Calculated properties

## K2InCl3 (space group Immm)
DFT (PBEsol) results
theoretical Eg: 2.96 eV

## monoclinic Li2MgZrS4 (space group P2/m, monoclinic)
DFT (PBEsol) results
theoretical Eg: 0.81 eV